Computed values

A neutral nitrogen vacancy in half-Heusler lithium magnesium nitride (simulation box of 48 atoms) was studied in mBEEF, where its maximum site-projected spin moment equals 0.012 μ_B.
Within PBEsol+U, NiBa<sub>3</sub>O<sub>4</sub> (space group R-3c) is found to have a maximum site-projected spin moment of 1.537 μ_B.
The (11-20) surface of RuCoPbO6 (space group P312) (5.0 Å film) was studied in PBEsol, where its maximum site-projected spin moment equals 1.750 μ_B.
Within HSE06, Ni<sub>2</sub>AgCuBa<sub>2</sub>F<sub>12</sub> (space group C2) is found to have a maximum site-projected spin moment of 1.760 μ_B.